- intermetallic AgInSn (space group Cm), biaxially strained by +1% in the (010) plane: revPBE (remark: doubtful) average electron speed at the Fermi level 9.986 10⁵ m/s
- intermetallic NiCu$_{3}$ (space group Pmm2): RPBE (remark: doubtful) average electron speed at the Fermi level 4.456 10⁵ m/s
- mercury gallium telluride HgGaTe$_{2}$ (space group R$\bar{3}$m), at the lattice parameters of InGaTe$_{2}$: RPBE average electron speed at the Fermi level 11.10 10⁵ m/s
- GaInNSb (space group R3m): DFT-LDA (remark: doubtful) average electron speed at the Fermi level 9.024 10⁵ m/s
- ZnSiSb2 (space group P4/mmm): WC average electron speed at the Fermi level 10.40 10⁵ m/s
- PbSnBi2 (space group R3m), at 6 GPa: DFT-LDA (remark: doubtful) average electron speed at the Fermi level 9.719 10⁵ m/s
- L12 NaPb$_{3}$: r²SCAN (remark: doubtful) average electron speed at the Fermi level 6.339 10⁵ m/s
- intermetallic WMoNi$_{2}$ (space group Pmm2): LAK (remark: doubtful) average electron speed at the Fermi level 3.435 10⁵ m/s
- intermetallic ThGa$_{2}$ (space group P6/mmm), biaxially strained by +1.5% in the (0001) plane: GGA-PBEsol (remark: doubtful) average electron speed at the Fermi level 4.103 10⁵ m/s
- L11 NiCu: GGA-PBEsol average electron speed at the Fermi level 3.532 10⁵ m/s, largest local magnetic moment (spin contribution) 0.094 Bohr magnetons
- L12 Pt$_{3}$Cd: SCAN (remark: doubtful) average electron speed at the Fermi level 4.218 10⁵ m/s
- zirconium nitride (space group P6$_{3}$/mmc), +0.75% [11$\bar{2}$0]/[0001] shear strain: GGA-PBE (remark: doubtful) average electron speed at the Fermi level 4.606 10⁵ m/s
- lithium peroxide (space group P4$_{2}$/mmc): DFT-LDA (remark: doubtful) average electron speed at the Fermi level 3.216 10⁵ m/s
- lithium germanide Li$_{3}$Ge (space group Fm$\bar{3}$m): r²SCAN average electron speed at the Fermi level 7.782 10⁵ m/s
- Pb3Sn (space group C2/m): WC (remark: doubtful) average electron speed at the Fermi level 11.49 10⁵ m/s
- L12 ScIn$_{3}$: GGA-PBE (remark: doubtful) average electron speed at the Fermi level 5.786 10⁵ m/s
- triniobium tin (space group Pm$\bar{3}$m), biaxially strained by -1% in the (111) plane: GGA-PBEsol (remark: doubtful) average electron speed at the Fermi level 3.058 10⁵ m/s
- intermetallic GaSn$_{3}$ (space group Fm$\bar{3}$m): DFT-LDA (remark: doubtful) average electron speed at the Fermi level 9.891 10⁵ m/s
- chromium germanide Cr$_{3}$Ge (space group Pm$\bar{3}$m), biaxially strained by -2.25% in the (111) plane: PBEsol+SOC average electron speed at the Fermi level 2.325 10⁵ m/s
- L12 Cu$_{3}$Ag, (001) plane strained biaxially by +2%, remaining dimensions unchanged: GGA-PBEsol (remark: doubtful) average electron speed at the Fermi level 8.514 10⁵ m/s
- lanthanum indium nitride LaInN$_{2}$ (space group P4/mmm), under 12 GPa: GGA-PBEsol (remark: doubtful) average electron speed at the Fermi level 3.298 10⁵ m/s
- scandium niobium hydride ScNbH$_{2}$ (space group Pmmm), +0.8% strain applied along the [100] axis: r²SCAN (remark: doubtful) average electron speed at the Fermi level 3.443 10⁵ m/s
- intermetallic InCu$_{2}$ (space group P$\bar{3}$m1): LAK (remark: doubtful) average electron speed at the Fermi level 10.32 10⁵ m/s
- mercury antimonide Hg$_{3}$Sb (space group Pmm2), at the lattice parameters of Ag$_{3}$Sb: r²SCAN (remark: doubtful) average electron speed at the Fermi level 9.956 10⁵ m/s
- gold thallium telluride AuTlTe$_{2}$ (space group I$\bar{4}$m2), at the lattice parameters of AgTlTe$_{2}$: r2SCAN+rVV10 average electron speed at the Fermi level 7.221 10⁵ m/s
- intermetallic Ag$_{2}$InSn (space group P$\bar{6}$m2), -1.5% strain applied along the [0001] axis: GGA-PBEsol (remark: doubtful) average electron speed at the Fermi level 9.432 10⁵ m/s
- Tl3Al (space group P-6m2), at 1 GPa: GGA-PBE average electron speed at the Fermi level 8.951 10⁵ m/s
- hcp nickel: GGA-PBEsol (remark: doubtful) average electron speed at the Fermi level 1.974 10⁵ m/s
- intermetallic Ti$_{2}$Ag (space group I4/mmm), at the lattice parameters of Zr$_{2}$Ag: DFT-LDA average electron speed at the Fermi level 3.146 10⁵ m/s
- rock salt tantalum nitride: GGA-PBE (remark: doubtful) average electron speed at the Fermi level 9.996 10⁵ m/s
- intermetallic Ti$_{2}$MnIr (space group P4/mmm): GGA-PBE average electron speed at the Fermi level 3.864 10⁵ m/s
- intermetallic WMo$_{3}$ (space group P4/mmm): GGA-PBE (remark: doubtful) average electron speed at the Fermi level 5.868 10⁵ m/s